clean monoclinic HfO2(001) substrate after Mo(CO)6 adsorption, coverage 0.95 per nm², intact
functional: HSE06-D3//r2SCAN+rVV10
remark: not checked against measurements; the surface is metastable, as it has a lower form; a bond of the surface opens
adsorption energy (negative if bound): -2.53 eV

C (Fd-3m, No. 227), B-Al pair (B_C–Al_C), charge -1, C3v symmetry, atom: the defect's B, with 3 C and 1 Al as neighbours
functional: HSE06 at r2SCAN's lattice
single-atom (Einstein) wavenumber (stiffest axis, with all other atoms held): 1043 cm-1